zircon (ZrSiO₄), iron hopping between interstitial positions, path: the lowest for long-range travel along one line, charge +3
functional: GGA-PBEsol
remark: the supercell may bias an open shell's anisotropy; not checked against measurements
lowest principal value of the saddle's elastic dipole less the ground state's orientation average (positive if it expands the crystal): -1.8 eV
middle principal value of the saddle's elastic dipole less the ground state's orientation average (positive if it expands the crystal): 1.1 eV
highest principal value of the saddle's elastic dipole less the ground state's orientation average (positive if it expands the crystal): 3.3 eV

cubic Sc2O3 (Ia-3), Sn migration by the interstitial mechanism, path: the lowest for long-range travel, charge +4
functional: r²SCAN
remark: a rival form or path lies close; not checked against measurements
lowest principal value of the saddle's elastic dipole less the ground state's orientation average (positive if it expands the crystal): 4.9 eV
middle principal value of the saddle's elastic dipole less the ground state's orientation average (positive if it expands the crystal): 11.9 eV
highest principal value of the saddle's elastic dipole less the ground state's orientation average (positive if it expands the crystal): 16.3 eV